{"formula": "C40 TaGe2", "sg": "P6422", "case": "(0001) surface, 9.0 Å film", "xc": "DFT (PBEsol)", "work function Φ [eV]": 4.4}
{"formula": "Ru (112̄0) surface", "sg": "R3̄m, #166", "case": "5.4 Å thick", "measured": "Ru (hcp, P63/mmc): work function = 4.68 eV (polycrystal)", "xc": "r2SCAN+SOC", "work function Φ [eV]": 4.5}
{"formula": "In1 Mg1 Sc3 (001) surface", "sg": "Cmcm, #63", "case": "9.3 Å thick", "xc": "DFT (r2SCAN)", "work function Φ [eV]": 3.6}
{"formula": "Mg1 Sr2 Zn1 (110) surface", "sg": "Fm3̄m, #225", "case": "8.4 Å thick", "xc": "hybrid DFT (HSE06)", "work function Φ [eV]": 2.8}